DFT results

Formula; Space group; Case; Method; K_0 [GPa]; lab value
Ta6BSi2; P-62m; -; PET-OMat-S (machine-learned potential); 210; -
AgSn2; Fm-3m; -; PBEsol; 67; -
hcp Fe; P6_3/mmc; -; PET-OMat-S (machine-learned potential); 206; Fe (Im-3m): bulk modulus = 168.3 GPa (300 K)
ZnHgSeTe; P3m1; -; SevenNet-0 (machine-learned potential); 43; -
LiAg2Sn; Fm-3m; in the LiPd2Sn lattice; BLYP; 108; -
CeLaZn4; Imm2; -; MACE-MPA-0 (machine-learned potential); 48; -
CoPtSi2; P2_1; -; MACE-MPA-0 (machine-learned potential); 207; -
B2 AgMg; Pm-3m; -; PBE; 64; bulk modulus = 66 GPa
MnCo3; P4/mmm; -; MEAM (force field); 185; -
ordered AlP0.75As0.25; Amm2; -; LDA; 86; -
Ni2OS; P3m1; -; MACE-MPA-0 (machine-learned potential); 62; -
HfNbN2; P-6m2; -; SevenNet-0 (machine-learned potential); 292; -